When the (010) surface of GeSiW (Pmmn) (12.0 Å thick) is calculated with r2SCAN (remark: doubtful: it includes the strain energy of another functional's geometry), the surface energy γ is 2.07 J m⁻².
We ran r2SCAN+D3(BJ) on the (001) surface of stranskiite (As₂CuO₈Zn₂) (12.6 Å thick) (remark: doubtful: it includes the strain energy of another functional's geometry) and found that its surface energy γ is 0.53 J m⁻².
When the (010) surface of CsK4 (C2/m) (7.4 Å film) is calculated with WC, the surface energy γ is 0.20 J m⁻².
When the (111) surface of L12 Ni₃Pt (Pm3̄m) (6.3 Å thick) is calculated with MACE-MPA-0 (machine-learned potential), the surface energy γ is 1.82 J m⁻².
When the (001) surface of GeO₄Sn (P2₁/c) (7.5 Å thick) is calculated with SevenNet-l3i5 (machine-learned potential), the surface energy γ is 1.18 J m⁻².
We ran PBE on the (112̄0) surface of omega-titanium (9.0 Å thick) (remark: doubtful: it includes the strain energy of another functional's geometry) and found that its surface energy γ is 2.03 J m⁻². Experimentally, Ti (phase not stated) has a mean surface energy of 1.7 J/m² (high temperature, printed temperature unit doubtful).
We ran r2SCAN on the (101̄0) surface of AlGa (R3̄m) (10.0 Å thick) (remark: doubtful: it includes the strain energy of another functional's geometry) and found that its surface energy γ is 0.63 J m⁻².
When the (11-20) surface of wurtzite GaP (P63mc) (3.8 Å film) is calculated with PBEsol, the surface energy γ is 0.66 J m⁻². As measured, GaP (F-43m) has a surface energy of 1.5 J/m² (single crystal, (110) face, indentation bend fracture).
We ran PBE on the (112̄0) surface of MgTe₂Zn (P3m1) (8.9 Å thick) and found that its surface energy γ is 0.22 J m⁻².
We ran MACE-MPA-0 (machine-learned potential) on the (010) surface of GeNiPtSi (Pmc2₁) (11.8 Å thick) and found that its surface energy γ is 1.46 J m⁻².
We ran PBEsol on the (110) surface of LaAg2 (Imma) (8.0 Å film) and found that its surface energy γ is 1.10 J m⁻².
When the (0001) surface of As₃NSi₃ (P6₃/m) (9.6 Å thick) is calculated with PBE+D3 (remark: doubtful: it includes the strain energy of another functional's geometry), the surface energy γ is 0.16 J m⁻².